exchange reaction RhCl3(g) + GeH4(g) → RhHCl2(g) + GeH3Cl(g)
functional: PBE0-D3(BJ)//ωB97X-D3(BJ)
remark: not checked against measurements; a ground state's spin is unsure
enthalpy change of the reaction at 298 K: -91.6 kJ mol⁻¹

the reaction cyclo[CH2CH2CH2CH2CH2]* → cyclo[CH2CH2CH2CH2CH]* + H* on Pt(111)
functional: rev-vdW-DF2
remark: this method missed its lab check
intrinsic activation energy of the surface step, from the adsorbed reactant: 0.64 eV
transition-state energy referenced to the vapour-phase reactant: 0.00 eV

clean GaAs(110) surface, C atom (in C2H6N; bonded to 3 H and N; one of 2 alike) of the adsorbed product of the step Hf(NMe2)4 → Hf(NMe2)3* + NMe2*, θ = 0.74 nm⁻²
functional: r2SCAN ΔSCF on r2SCAN+rVV10 geometries
remark: not checked against measurements; the product may have lower forms
core-level shift of C 1s, referenced to C bonded to 3 H and N in isolated Hf(NMe2)4, mean of 8 such atoms: -0.88 eV
ground-state (initial-state) contribution to the C 1s binding-energy shift relative to C bonded to 3 H and N in gaseous Hf(NMe2)4, averaged over 8 such atoms: 0.56 eV
screening contribution to the C 1s CLS relative to gas-phase TDMAHf (C bonded to 3 H and N, averaged over 8 such atoms): -1.44 eV

gaseous CFCl3, name: trichlorofluoromethane
functional: binary-encounter-Bethe (BEB) theory on G0W0 levels//ωB97X-D3(BJ)
remark: not checked against measurements
total electron impact ionisation cross-section at 12 eV: 0.0109 Å²
total electron impact ionisation cross-section at 15 eV: 1.15 Å²
total electron impact ionisation cross-section at 20 eV: 3.76 Å²
total electron impact ionisation cross-section at 30 eV: 7.74 Å²
total electron impact ionisation cross-section at 50 eV: 11.3 Å²
total electron impact ionisation cross-section at 70 eV: 12.2 Å²